First-principles data

At the r²SCAN+rVV10 level, Cs2CaTe2 [P-3m1] shows a net magnetic moment of 0.00 μB per atom.

According to r2SCAN meta-GGA, LiReAl [P4/nmm] has a net magnetic moment of 0.00 μB per atom.

According to r2SCAN meta-GGA, Pb3BrF5 [R3m] has a net magnetic moment of 0.00 μB per atom.

According to r2SCAN meta-GGA, LaUTe2 [P4/mmm] has a net magnetic moment of 0.00 μB per atom.

At the r2SCAN meta-GGA level, CsCaPO4 [P63] shows a net magnetic moment of 0.00 μB per atom.

At the r²SCAN+D4 level, CuNF [R-3m] shows a net magnetic moment of 0.00 μB per atom.

At the r2SCAN meta-GGA level, TlCu4Ga3Cl16 [Cc] shows a net magnetic moment of 0.00 μB per atom.

At the r²SCAN+rVV10 level, NaRu2P2 [I4/mmm] shows a net magnetic moment of 0.00 μB per atom.

At the r2SCAN meta-GGA level, MgHg2 [I4/mmm] shows a net magnetic moment of 0.00 μB per atom.

According to DFT (PBE), WC-type ZrTe has a net magnetic moment of 0.00 μB per atom.

At the r2SCAN meta-GGA level, LuThAsTe2 [Cmcm] shows a net magnetic moment of 0.00 μB per atom.

At the r2SCAN meta-GGA level, Ni2Ta9S6 [P-62m] shows a net magnetic moment of 0.00 μB per atom.

At the r2SCAN meta-GGA level, LiCaH3 [R-3c] shows a net magnetic moment of 0.00 μB per atom.

At the r2SCAN meta-GGA level, Pt3P2 [P6/mmm] shows a net magnetic moment of 0.00 μB per atom.

According to r²SCAN+rVV10, rocksalt CaTe has a net magnetic moment of 0.00 μB per atom.

According to r²SCAN+rVV10, CsPbBr3 [R-3] has a net magnetic moment of 0.00 μB per atom.

At the r2SCAN meta-GGA level, PtB2S2 [P2_1/c] shows a net magnetic moment of 0.00 μB per atom.

At the r²SCAN+rVV10 level, Ag4TiS4 [I-42m] shows a net magnetic moment of 0.00 μB per atom.

According to DFT (PBE), AcRh [Cmcm] has a net magnetic moment of 0.00 μB per atom.

According to DFT-LDA, Hf12Ti9Mo4Sn15 [P-31m] has a net magnetic moment of 0.00 μB per atom.

According to DFT (PBEsol), Rh4Ga3Sn2 [R-3m] has a net magnetic moment of 0.00 μB per atom.

According to r2SCAN meta-GGA, AcAlGe [Imma] has a net magnetic moment of 0.00 μB per atom.

At the DFT (PBEsol) level, SmThNF4 [R-3m] (remark: 4f moments left out) shows a net magnetic moment of 0.00 μB per atom.

According to r2SCAN meta-GGA, La2O2(CN2) [C2/m] has a net magnetic moment of 0.00 μB per atom.

At the r²SCAN+D4 level, ZnAs2O4 [P2_1/c] shows a net magnetic moment of 0.00 μB per atom.

At the r²SCAN+rVV10 level, CsPt5GaTe2 [P4/mmm] shows a net magnetic moment of 0.00 μB per atom.

According to r2SCAN meta-GGA, WSeBr [F-43m] has a net magnetic moment of 0.00 μB per atom.

According to r2SCAN meta-GGA, Sr2NdNi4 [R-3m] (remark: 4f moments left out; the magnetic order is undecided) has a net magnetic moment of 0.00 μB per atom.

According to r2SCAN meta-GGA, LaScPt [I4/mmm] has a net magnetic moment of 0.00 μB per atom.

According to DFT (PBE), L12 ScPt3 [Pm-3m] has a net magnetic moment of 0.00 μB per atom.

According to r2SCAN meta-GGA, cadmoselite (CdSe) has a net magnetic moment of 0.00 μB per atom.

At the r2SCAN meta-GGA level, CeRh3B [Pm-3m] (remark: the magnetic order is undecided) shows a net magnetic moment of 0.04 μB per atom.